Simulation summary

* IrPtSn₄ (space group P4/mmm, no. 123): r2SCAN+SOC (remark: doubtful) formation energy referenced to the Fm-3m phases of PtSn₂ and IrSn₂ -34.36 meV atom⁻¹
* IrPt₃Sn₈ (space group Pm-3m, no. 221): DFT-LDA (remark: doubtful: it includes the strain energy of another functional's geometry) formation energy referenced to the Fm-3m phases of PtSn₂ and IrSn₂ -16.66 meV atom⁻¹